Calculated properties

Compound & Symmetry & Case & Functional & Remark & Total spin moment per cell [Bohr magnetons] & Maximum spin magnetic moment on a single atom [Bohr magnetons] \\
\hline
monoclinic MgPbBr$_{4}$ & P2/m, no. 10 & Pb-site Sb (SbPb), site fraction 1/4 & rVV10 & - & 1 & 0.362 \\
tetragonal CdAs$_{2}$ & I4$_{1}$22, no. 98 & Cd-site Bi (BiCd), site fraction 1/8 & PBEsol & doubtful & 0.459 & 0.080 \\
monoclinic CuInW$_{2}$O$_{8}$ & P2, no. 3 & neutral W self-interstitial (W$_{\mathrm{i}}$), 24-atom supercell & WC & - & 1.982 & 1.160 \\
rhombohedral ZnMn$_{3}$O$_{7}$ & R$\bar{3}$, no. 148 & Zn-site Ag (AgZn), site fraction 1/4 & r2SCAN & not the ground state & 35 & 2.642 \\